{"formula": "the gas-phase reaction SI2 → SI + I", "xc": "ωB97M-V//PBE0-D3(BJ)", "remark": "not checked against measurements; spin-orbit coupling is treated only roughly", "bond dissociation enthalpy at 298 K [kJ/mol]": 144.3, "ΔG_rxn at 298 K and 1 bar [kJ/mol]": 110, "ΔG_rxn at 500 K and 1 bar [kJ/mol]": 87, "ΔG_rxn at 700 K and 1 bar [kJ/mol]": 63}
{"formula": "the gas-phase reaction Ba(acnac)2 → Ba(acnac) + acnac", "case": "acnac: 4-methylamino-3-penten-2-onato", "xc": "ωB97M(2)//PBE0-D3(BJ)", "remark": "not checked against measurements", "bond dissociation enthalpy at 298 K [kJ/mol]": 420.0}
{"formula": "gas-phase reaction Mo(CO)5(py) → Mo(CO)5 + pyridine", "case": "py: pyridine", "xc": "ωB97M-V//PBE0-D3(BJ)", "remark": "this method missed its lab check", "bond dissociation enthalpy at 298 K [kJ/mol]": 131.7, "ΔG_rxn at 298 K and 1 bar [kJ/mol]": 82, "ΔG_rxn at 500 K and 1 bar [kJ/mol]": 45, "ΔG_rxn at 700 K and 1 bar [kJ/mol]": 8}
{"formula": "the gas-phase reaction Zr(NEt2)(OMe)3 → Zr(NEt2)(OMe)2 + OMe", "xc": "ωB97M-V//PBE0-D3(BJ)", "remark": "not checked against measurements", "bond dissociation enthalpy at 298 K [kJ/mol]": 466.4, "ΔG_rxn at 298 K and 1 bar [kJ/mol]": 414, "ΔG_rxn at 500 K and 1 bar [kJ/mol]": 376, "ΔG_rxn at 700 K and 1 bar [kJ/mol]": 337}
{"formula": "the gas-phase reaction SiCl4(py) → SiCl4 + pyridine", "case": "py: pyridine", "xc": "CCSD(T)//PBE0-D3(BJ)", "remark": "not checked against measurements; a ligand is only loosely held", "bond dissociation enthalpy at 298 K [kJ/mol]": 12.0}
{"formula": "gas-phase reaction GeCl3(hfac) → GeCl3 + hfac", "case": "hfac: hexafluoroacetylacetonato", "xc": "CCSD(T)//PBE0-D3(BJ)", "remark": "not checked against measurements", "bond dissociation enthalpy at 298 K [kJ/mol]": 299.7}
{"formula": "gas-phase reaction CH4 → CH3 + H", "xc": "PBE0-D3(BJ)", "bond dissociation enthalpy at 298 K [kJ/mol]": 426.1, "entropy of reaction, ΔS_rxn (T = 298 K, P = 1 bar) [J/(mol K)]": 123}
{"formula": "the gas-phase reaction GaCl2(NHtBu) → GaCl2 + NHtBu", "xc": "PBE0-D3(BJ)", "remark": "not checked against measurements", "bond dissociation enthalpy at 298 K [kJ/mol]": 323.0, "entropy of reaction, ΔS_rxn (T = 298 K, P = 1 bar) [J/(mol K)]": 179}